Simulation summary

Y5CuZn4 [P4/mmm] | r2SCAN | reflectivity at 450 nm 45 % | reflectivity at 550 nm 47 % | reflectivity at 633 nm 48 % | reflectivity at 650 nm 48 %
Au4 Ca2 Ga3 Zn1 [P-4m2] | r2SCAN | reflectivity at 450 nm 67 % | reflectivity at 550 nm 71 % | reflectivity at 633 nm 70 % | reflectivity at 650 nm 68 %
Ir1 Sn2 Zr6 [P-62m] | r2SCAN | reflectivity at 450 nm 47 % | reflectivity at 550 nm 49 % | reflectivity at 633 nm 54 % | reflectivity at 650 nm 55 %
Au15 Sb2 Sr2 [R-3m] | r2SCAN | reflectivity at 450 nm 54 % | reflectivity at 550 nm 60 % | reflectivity at 633 nm 65 % | reflectivity at 650 nm 66 %
La3Sb2Te [Immm] | r2SCAN+rVV10 | reflectivity at 450 nm 35 % | reflectivity at 550 nm 34 % | reflectivity at 633 nm 33 % | reflectivity at 650 nm 33 %
Ac2Ga2S [R-3m] | r2SCAN+rVV10 | reflectivity at 450 nm 39 % | reflectivity at 550 nm 45 % | reflectivity at 633 nm 46 % | reflectivity at 650 nm 46 %
Y2RhIr [Fm-3m] | r2SCAN | reflectivity at 450 nm 32 % | reflectivity at 550 nm 53 % | reflectivity at 633 nm 64 % | reflectivity at 650 nm 65 %
B1 Mg1 Rh2 [Pmma] | r2SCAN | reflectivity at 450 nm 43 % | reflectivity at 550 nm 50 % | reflectivity at 633 nm 53 % | reflectivity at 650 nm 53 %
Ag1 Y2 [Pnma] | r2SCAN | reflectivity at 450 nm 43 % | reflectivity at 550 nm 52 % | reflectivity at 633 nm 53 % | reflectivity at 650 nm 53 %
Al1 Si1 Tm1 [Cmcm] | r2SCAN | reflectivity at 450 nm 53 % | reflectivity at 550 nm 52 % | reflectivity at 633 nm 55 % | reflectivity at 650 nm 55 %
In2GaF6 [C2/m] | r2SCAN | reflectivity at 450 nm 24 % | reflectivity at 550 nm 37 % | reflectivity at 633 nm 37 % | reflectivity at 650 nm 37 %
Rh3 Zn2 [P4/mmm] | r2SCAN | reflectivity at 450 nm 59 % | reflectivity at 550 nm 66 % | reflectivity at 633 nm 63 % | reflectivity at 650 nm 64 %
CaRh2Ga [P63/mmc] | r2SCAN | reflectivity at 450 nm 56 % | reflectivity at 550 nm 63 % | reflectivity at 633 nm 64 % | reflectivity at 650 nm 65 %
Co1 Fe2 Ge1 [P4/mmm] | r2SCAN | reflectivity at 450 nm 51 % | reflectivity at 550 nm 57 % | reflectivity at 633 nm 59 % | reflectivity at 650 nm 61 %
Al5 Ga6 [C2/m] | r2SCAN | reflectivity at 450 nm 87 % | reflectivity at 550 nm 86 % | reflectivity at 633 nm 86 % | reflectivity at 650 nm 86 %
ZrTiCoPd [P4mm] | r2SCAN | reflectivity at 450 nm 48 % | reflectivity at 550 nm 48 % | reflectivity at 633 nm 54 % | reflectivity at 650 nm 54 %